{"formula": "BiSbTe₃", "case": "two-dimensional structure, +3.2% biaxial strain in its plane", "xc": "LDA", "remark": "doubtful", "energy relative to the unstrained cell [meV/atom]": 14.39}
{"formula": "zinc silicon nitride", "sg": "No. 166", "case": "+1.8% shear strain between [0001] and [11-20]", "xc": "r²SCAN", "remark": "doubtful", "hole mass (harmonic mean over directions) [m_e]": 0.661}
{"formula": "zinc metagermanate ilmenite", "case": "at 3 GPa", "xc": "PBEsol", "lattice constant a [Å]": 4.964, "lattice constant c [Å]": 13.72, "density [g/cm³]": 6.329, "mean distance to the nearest neighbour [Å]": 1.895, "shortest distance from Ge to its first shell of neighbours [Å]": 1.873, "longest distance from Ge to its first shell of neighbours [Å]": 1.936, "observed": "ZnGeO3 (ilmenite type, high-pressure phase, R-3): a = 4.957, c = 13.86 Å"}
{"formula": "ordered Ge₀.₇Si₀.₃", "sg": "No. 160", "xc": "PBE", "remark": "without LO-TO splitting", "highest zone-center phonon frequency [cm-1]": 454}
{"formula": "Al-Cu compound Al₂Cu", "sg": "No. 164", "case": "+2% biaxial strain in the (0001) plane, other dimensions held", "xc": "LDA", "lowest optical phonon at the zone centre (negative if imaginary) [cm⁻¹]": 158.8}
{"formula": "B2 NiMn", "sg": "No. 221", "case": "on the lattice of NiTi", "xc": "PBEsol", "mean distance to the nearest neighbour [Å]": 2.572, "mean distance from the Mn site to its 8 nearest neighbours [Å]": 2.572}
{"formula": "WMo3N4", "sg": "P-6m2", "case": "+3.38% shear strain between [11-20] and [1-100]", "xc": "PET-OMAD-S (machine-learned potential)", "energy relative to the unstrained cell [meV/atom]": 5.774, "shear stress [GPa]": 5.898}
{"formula": "CsTaS3", "sg": "P63mc", "case": "-2% biaxial strain in the (0001) plane", "xc": "r²SCAN", "calculated smallest direct gap [eV]": 0.636}